Computed values

| Formula | Space group | Case | Theory | Remark | Result |
|---|---|---|---|---|---|
| rock-salt lanthanum phosphide | Fm-3m | temperature: 300, doping: 20 | GGA-PBEsol | - | complexity factor (n-type, 10²⁰ carriers/cm³, 300 K) 5.4; Nv*K* for holes (p = 10²⁰ cm⁻³, T = 300 K) 3.5 |
| CaTbBiTe | P4/mmm | temperature: 300, doping: 20 | GGA-PBEsol | 4f levels left out | complexity factor (n-type, 10²⁰ carriers/cm³, 300 K) 2.0; Nv*K* for holes (p = 10²⁰ cm⁻³, T = 300 K) 1.5; two-signed Seebeck coefficient at 300 K 0 μV/K |